Crystal, Symmetry, Theory, Result
Na2RbSbO4, I-42m, DFT (r2SCAN), r2SCAN band gap without spin-orbit coupling 3.35 eV
Fr2Hg3I8, Cm, r²SCAN+rVV10, nearest-neighbour Hg–I distance 2.72 Å; nearest-neighbour Fr–I distance 3.93 Å
AlZnY, Pnma, DFT (r2SCAN), Drude plasma frequency 3.37 eV; √⟨v_F²⟩ 4.43 ×10⁵ m/s; λ × ρ_0 21.0 ×10⁻¹⁶ Ω m²; lowest Drude plasma frequency 2.99 eV; maximum plasma frequency 3.79 eV; ρ × λ (best axis) 17.6 ×10⁻¹⁶ Ω m²
PaScGe2O8, I-4m2, DFT (r2SCAN), Sc 3d electron count per atom (filled states) 1.1; occupied Sc 3d band centre relative to the VBM -2.42 eV; Pa 6d electron count per atom (filled states) 1.5; occupied Pa 6d band centre relative to the VBM -3.22 eV; Pa 5f electron count per atom (filled states) 1.4; occupied Pa 5f band centre relative to the VBM -1.93 eV